Computed values

r2SCAN shifted to the HSE06 gap with spin–orbit coupling predicts that KTlCu2Br4 (I222) has a na(589 nm) of 2.09, a b-axis refractive index at 589 nm of 2.11 and a refractive index along the c axis at 589 nm of 2.09.

r2SCAN+rVV10 predicts that LiTlPbCl4 (P21/m) has a hole effective mass at 9° from the c axis of 1.3 m0, a hole effective mass at 9 degrees from the direction perpendicular to the bc plane of 2.6 m0 and a hole effective mass along [010] of 3.1 m0.

r2SCAN+rVV10 predicts that C10H9N3OS (P-1) has a modulus of the sulfur nuclear quadrupole coupling e²Qq/h of 34.7 MHz and a highest ν_NQR(S) of 18.9 MHz.

r2SCAN+rVV10 predicts that Rb2TlTcI8 (P2/m) has a distance between the nearest technetium and iodine atoms of 2.73 Å, a distance between the nearest thallium and iodine atoms of 3.14 Å and a distance between the nearest rubidium and iodine atoms of 3.58 Å.